Simulation summary

formula	symmetry	case	method	remark	work function [eV]
AuAg2Sn	I-4m2	(100) surface, 4.3 Å film	HISS	doubtful	4.3
In1 Pd2 Y2	-	(100)-oriented film, ~8 Å thick, outermost Pd replaced by Pt	PBEsol	-	3.2
Co1 Ru1 Sc4(100) slab	I422	9.4 Å thick film	PBEsol	-	2.6
ruthenium monosulfide (RuS)	-	neutral ruthenium monovacancy in a sheet, 36-atom simulation cell	HSE06	doubtful	4.8
NbIr8	I4/mmm	(110) surface, 5.8 Å film	TASK	-	4.7
Mo1 Pt8(110) slab	I4/mmm	11.8 Å thick film	r2SCAN	-	5.5
Co2 Ni2 Ru1(100) slab	C2/m	10.8 Å thick film	HSE06	doubtful	4.3
Ag1 Pd1 Sc2(110) slab	P4/mmm	7.0 Å thick film	HSE06	-	3.5